Within HSE06 on r²SCAN geometries, an O atom (bonded to 2 In and 2 Ga at 1.87 to 2.45 Å) in a-InGaZnO₄ (non-defective cell, melt-quench realization 4) (remark: such values missed their lab check; a learned potential made the glass; the sign means little, as η is near 1) is found to have a quadrupole coupling C_Q of ¹⁷O of 2.54 MHz.